Compound, Symmetry, Case, Method, Remark, Electron effective mass [m₀]
Pb3ZrHf2O9, Cm, -, PBEsol, doubtful, 0.34
orthorhombic Ta3N5, -, "[001], [010] shear strain component = +4.5%", LDA, -, 0.39
MgCdZn2O4, R3m, -, PBEsol, -, 0.12
C4H9PO4S, Pc, -, rVV10, doubtful, 3.31
delafossite ScCuO2, R-3m, +1.5% (11-20) biaxial strain, HSE06, -, 0.71
Ga2Al8P4Sb5As, C2, +1% (001) biaxial strain, PBEsol, -, 0.16
C9H5N, P-1, +3% (010) biaxial strain, HSE06+D3(BJ), doubtful: the cell may not be fully relaxed, 1.94
AgGaSe2, Ibam, -, v2-sregTM, doubtful, 0.19
AuHg2AlS4, I-42m, -, mTASK, -, 0.16
Zn4HfGeO8, C2/m, -, r2SCAN, -, 0.30
Rb2LaYO4, P2/m, -, PBEsol, -, 0.63
TeF6, Im-3m, at 6 gigapascals, HSE06+D3, -, 0.69